Q: What does DFT-r2SCAN give for a neutral interstitial O atom in Rh$_2$Mo [Cmcm, no. 63] (36 atoms per supercell)?
A: The density of states within about 0.4 eV of the Fermi level is 0.721 states/eV per atom.

Q: What does r2SCAN+D3(BJ) give for INa2O6Sc [#148]?
A: The formation energy is -1.91 eV/atom.

Task: estimate the GFN1-xTB (tight binding) result for Ti$_2$CaO$_4$ [Cmcm, no. 63].
Answer: density of states within about 0.4 eV of the Fermi level 0.852 states/eV per atom

Task: estimate the optB88-vdW result for an atomically thin sheet of CdPb$_3$SSe$_3$ [Imm2, no. 44] (N = 2 layers).
Answer: calculated band gap 0.90 eV